Calculated properties

According to r2SCAN+rVV10, a 2-atom silver nucleus on the surface of monolayer MoSe2 (unreacted with the surface) (remark: this method missed its lab check) has an energy of the heaped or upright form less the flat-lying form of 0.12 eV.

According to r2SCAN+rVV10, HBr on F-passivated α-Al2O3(0001) with 5.1 terminal and 5.1 bridging F per nm² (intact molecule, surface coverage 0.73 nm^-2) has a shortest bond from adsorbate Br to surface Al of 2.65 Å, a shortest hydrogen bond (Br-H···F, from the adsorbate's H to the acceptor) of 1.62 Å and a largest change in Br-H bond length on adsorption of 0.038 Å.

At the LDA on r2SCAN+rVV10 geometries level, a short-circuited TiN(111)/Al0.67Sc0.33N(0001)/TiN(111) capacitor with a wurtzite film and Ti-terminated electrodes (8 cation planes thick, ordered alloy with zigzag chains of the rarer cation, rock-salt TiN strained to fit the film, abrupt single-domain model, with 1/3 H added for each outermost cation at its top interface, polarized toward the top interface) (remark: the same calculation in HSE06 missed its lab check; the electrode is strained by up to 5.6%) shows an electron barrier (interface that the polarization points away from) of 0.51 eV, an electron barrier (interface that the polarization points toward) of 1.20 eV, a hole barrier (interface that the polarization points away from) of 2.32 eV and a hole barrier (interface that the polarization points toward) of 1.64 eV.

According to hybrid DFT (HSE06), an O vacancy in the near-interface region of SiO2 on polar-face 4H-SiC (3.5 Å into the amorphous SiO2 from interface 1, the Si face, (0001), of 4H-SiC against SiO2, total charge 0, reaction: Si-Si + a free H atom → Si• + H-Si, or a bridge of H) (remark: one path at one site in one model; the products have a lower arrangement; not checked against measurements) has a reverse barrier of 2.09 eV.

At the HSE06 + one-dimensional multiphonon theory level, a Pb_Zr center in monoclinic ZrO2 (P21/c) (total magnetic moment 1 μB for q = -1 and 0 μB for q = -2) (remark: one charge is never the lowest (negative U); the host also self-traps holes; other routes probably dominate; depends on where the coupling is taken; such values missed their lab check badly, and real capture can be far faster) shows a direct multiphonon capture cross-section at 300 K (hole capture at charge -2) of 1.8e-23 cm², a direct multiphonon capture cross-section at 150 K (hole capture at charge -2) of 6e-24 cm², a direct multiphonon capture cross-section at 450 K (hole capture at charge -2) of 1.2e-22 cm², a direct multiphonon capture coefficient at 300 K (hole capture at charge -2) of 1.1e-16 cm³/s and an activation energy of the capture cross-section near 300 K (hole capture at charge -2) of 0.09 eV.

At the DFT (r2SCAN) level, an O atom (bonded to 1 Ga and 2 Zn at 1.85 to 1.91 Å) in amorphous indium gallium zinc oxide with an atomic ratio of In:Ga:Zn = 1:3:6 (undefected host, quenched structure no. 6) (remark: such values missed their lab check; a learned potential made the glass) shows a quadrupole coupling C_Q of ¹⁷O of -3.16 MHz and a field-gradient asymmetry η of 0.73.

At the DFT-PBEsol level, Ti diffusion along the Σ17 (530)[001] symmetric tilt grain boundary in bcc Mo (remark: the same calculation in r2SCAN missed its lab check) shows a segregation energy from its most stable site in bulk Mo (negative if bound) of 0.11 eV.

At the DFT (r2SCAN) level, F on N's site next to Ge on Ga's site in wurtzite GaN (P63mc) (charge +1, Cs symmetry, atom: the defect's F, with 3 Ga as neighbours) shows a single-atom (Einstein) wavenumber (stiffest axis, with all other atoms held) of 334 cm-1, a single-atom (Einstein) wavenumber (middle axis, with all other atoms held) of 323 cm-1 and a single-atom (Einstein) wavenumber (softest axis, with all other atoms held) of 287 cm-1.

According to r2SCAN+rVV10, a gain peak (mostly the antisymmetric deformation of CH3 bonded to Si) in the infrared difference spectrum (after less before, reacting groups only, field normal to the surface, 20 cm-1 line width) of the step Si-H* + SiMe3(NMe2) → Si-SiMe3* + HNMe2 on Si(110), with one H on each top Si atom (1.3 nm² cell) (remark: not checked against measurements; the product may have lower forms) has an infrared intensity gained (per cell, as that of one line of the same height) of 3.7 km/mol.

According to G0W0@ωB97X-D3(BJ)//ωB97X-D3(BJ), gaseous SiMe2(SMe) (name: (methanethiolato)dimethylsilicon) (remark: not checked against measurements) has a binding energy of occupied level 1 (counted from the highest, with levels of like energy grouped) of 7.4 eV, a binding energy of occupied level 2 (counted from the highest, with levels of like energy grouped) of 9.2 eV, a binding energy of occupied level 3 (counted from the highest, with levels of like energy grouped) of 9.5 eV, a binding energy of occupied level 4 (counted from the highest, with levels of like energy grouped) of 10.5 eV, a binding energy of occupied level 5 (counted from the highest, with levels of like energy grouped) of 10.8 eV and a binding energy of occupied level 6 (counted from the highest, with levels of like energy grouped) of 11.3 eV.

According to PBEsol on r2SCAN geometries, substitutional potassium on an tantalum site in a-Ta40W35Si25 (unweighted average over sites) (remark: not checked against measurements; a learned potential made the glass; only 2 sites gave a value) has a substitution energy (against bulk K and bulk Ta) of 5.63 eV.

According to LAK + defect scattering theory, interstitial B next to a vacancy of Sc in Al3Sc (Pm-3m) (remark: not checked against measurements) has a residual resistivity in the dilute limit of 21.5 μΩ cm per at.%.

At the r2SCAN ΔSCF level, an N atom (bonded to 6 Ti at 2.15 to 2.17 Å; 3.0 Å from the defect's centre; 3.5 Å into the electrode from the electrode's outer plane that the polarization points away from) at O on N's site (3.5 Å into the electrode from the electrode's outer plane that the polarization points towards) in a stack of TiN(111)/o-Hf0.5Zr0.5O2/TiN(111) heterostructure with extra O at an areal density of 5.6 nm⁻² (remark: atoms' shifts narrowly missed their lab check; one small model of the interface; the oxide has a head-to-head domain wall) shows a core-level N 1s binding-energy shift (relative to the same atom without the defect) of 0.06 eV.

According to RPBE-D3//r2SCAN+rVV10, Ta(NtBu)(NEt2)3 adsorbed on bare rutile TiO2(110) (intact molecule, surface coverage 0.65 nm^-2) (remark: not checked against measurements; depends on the slab's thickness; at best metastable, as a reacted form is lower in r2SCAN+rVV10) has an adsorption energy (negative if bound) of -1.62 eV.

At the hybrid DFT (HSE06) level, an O vacancy in amorphous In-Ta oxide (In:Ta = 5:1) (remark: a learned potential made the glass; probably too shallow; leaves out levels buried in the valence band; some of its traps are shallow in r2SCAN, and may ionise in a larger cell) shows a standard deviation over sites of the filled Kohn-Sham defect level (charge 0) of 0.51 eV.

According to DFT-PBEsol, Sr-doped polar orthorhombic Hf0.5Zr0.5O2 (Pca2₁) with Sr on 3.12% of cation sites and charge-compensating vacancies on 1.56% of O sites (biaxially strained (-2%) (001) film, single Zr16Hf15SrO63 SQS, coherent polarization reversal by exchange of the polar and nonpolar spacer layers) (remark: the same calculation in r2SCAN+rVV10 missed its lab check; real films switch at far lower fields) has an intrinsic coercive field from the path's steepest slope (forward) of 11.1 MV/cm and an intrinsic coercive field from the path's steepest slope (backward) of 9.9 MV/cm.

According to PBEsol on r2SCAN geometries, dissolved Rh in HfN (Fm-3m) (rich limits set by the pure elements or spontaneous vacancies, ignoring other compounds) (remark: the same calculation in r2SCAN missed its lab check) has an equilibrium activation energy of diffusion by Hf vacancies, from its most stable site (Hf-rich) of 5.66 eV, an equilibrium activation energy of diffusion by N vacancies, from its most stable site (Hf-rich) of 3.30 eV, an equilibrium activation energy of diffusion by Hf vacancies, from its most stable site (N-rich) of 2.87 eV and an equilibrium activation energy of diffusion by N vacancies, from its most stable site (N-rich) of 8.10 eV.

At the r2SCAN + transition-state theory with a kT/h prefactor level, an O vacancy near the interface of amorphous Al2O3 on amorphous SiO2 (0.5 Å into the amorphous SiO2 from interface 1, total charge +2, reaction: H in the O vacancy + H on a nearby anion → the vacancy + H2) (remark: one path at one site in one model; an end point may not be fully relaxed; the products have a lower arrangement; not checked against measurements) shows a log10 of the zero-point-corrected reverse rate per second (at 125 °C) of 9.5 and a log10 of the zero-point-corrected reverse rate per second (at 400 °C) of 11.1.

At the HISS level, a Si vacancy near the interface of SiO2 on Si0.75Ge0.25(110) strained to Si (8.7 Å into the Si0.75Ge0.25 from interface 1, at a site bonded to 4 Si) (remark: one site in one model; a nearby site is lower; a lower state of another sort isn't counted; the same calculation in HSE06 missed its lab check) shows an effective correlation energy U (charge -1) of 0.21 eV.

At the hybrid DFT (HSE06) level, Mg on Si's site next to Ti on Si's site in β-Si3N4 (P63/m) (charge -1, spin 1/2, about C1 symmetry, nucleus: Si with 4 N at 1.72 to 1.74 Å, 1.74 Å from the atom with the most spin, the lower in isotropic coupling's size of 2 such) (remark: the isotropic part lacks core polarization) shows a principal ²⁹Si hyperfine value (smallest in size) of 27.6 MHz, a principal ²⁹Si hyperfine value (middle in size) of 27.9 MHz and a principal ²⁹Si hyperfine value (largest in size) of 29.0 MHz.

According to RPBE//r2SCAN+rVV10, the etch step (*O)2SiF2 + Cl(g) → (*O)SiClF2 + *O• (Cl• breaking the Si-O back bond, from the Si side; once the site has reacted with 1 HF) on a-SiO2 with an areal fluorine density of 4.1×10¹⁴ cm⁻² (initial bond lengths at one Si site: Si–F 1.56 and 1.57 Å, Si–O 1.60 and 1.60 Å, cell area 1.45 nm²) (remark: r2SCAN+rVV10 missed its lab check on barriers; one patch of a glass that a learned potential made; one site of one small amorphous model; semilocal DFT tends to lower or remove radicals' barriers; the surface is metastable, as it has a lower form) has an activation barrier (from the adsorbed state) of 1.20 eV.

At the PBEsol (partly with r2SCAN force constants) + T-matrix and Boltzmann transport level, a Ti_Al center in B3 AlSb (defect conc. 1E20/cm3, q = -1, 2 unpaired e⁻, excl. free-carrier scattering) (remark: the same calculation in r2SCAN missed its lab check on dopants that give free carriers; the defect's scattering is probably a little low; leaves out scattering by the defect's spin or reorientation) shows a lattice thermal conductivity at 300 K (with only the defect's force-constant change) of 22.2 W/(m K).

At the DFT (LDA) level, wz-AlN:Mg,Hf with 16.7% Mg and 16.7% Hf as percentages of all cation sites ((0001) layer under equibiaxial strain of -2%, one Al32Mg8Hf8N48 special quasi-random cell, domain-wall-free polarity inversion through the h-BN-like layered structure) (remark: the same calculation in r2SCAN+rVV10 missed its lab check; real films switch at far lower fields) shows an intrinsic coercive field from the path's steepest slope (forward) of 31.3 MV/cm and an intrinsic coercive field from the path's steepest slope (backward) of 30.6 MV/cm.

At the LDA on r2SCAN+rVV10 geometries level, a shorted capacitor of polar (Pca21) Hf0.5Zr0.5O2 (001) between O-ended IrO2(100) electrodes (8 cation planes thick, ordered alloy, rutile IrO2 strained to fit the film, abrupt single-domain model, polarization counted from cubic fluorite, with 1/2 N added for each outermost cation at its top interface, polarized toward the top interface) (remark: not checked against measurements) shows an out-of-plane electric field in the film (negative if it opposes the polarization) of -4.1 MV/cm.